DFT results

At the DFT-r2SCAN level, a substitutional Pb impurity at the Sn site in intermetallic RbSnBi (P6₃mc) (1 out of 8) shows a substitution energy of -0.1 eV.
According to DFT (LDA), a substitutional Ge impurity at the Sb site (9-fold site) in BaPd₆Sb₄ (barium palladium antimonide) (P6̄m2) (1 out of 12) (remark: doubtful: it includes the strain energy of another functional's geometry) has a substitution energy of 0.0 eV.